Formula; Symmetry; Functional; Result
Pd6Au5Bi(1 0 0) surface; Immm; RPBE; work function 4.80 eV
TlInS; P31m; r²SCAN+rVV10; energy of formation -0.42 eV per atom